First-principles data

* AgIn2SbTe2 in Cm, Pb substituting for In, 1 in 12: HSE06 theoretical largest Eg near the Fermi energy 0.392 eV, theoretical ε(lowest unoccupied) − ε(highest occupied) 0.000 eV